{"compound": "rocksalt indium nitride", "method": "GGA-PBEsol", "DOS near EF (about ±0.2 eV) [states/eV per atom]": 0.021, "arithmetic mean of the Voigt and Reuss shear moduli [GPa]": 104.9, "polycrystalline Young's modulus (Hill) [GPa]": 263.2, "second-order elastic constant C11 [GPa]": 287.9, "second-order elastic constant C12 [GPa]": 124.9, "second-order elastic constant C44 [GPa]": 124.1}